At the DFT (r2SCAN) level, Cr2FeNi [Cmm2, No. 35] shows a net magnetization of 0.78 T and a spin polarisation P(EF) of -29 %.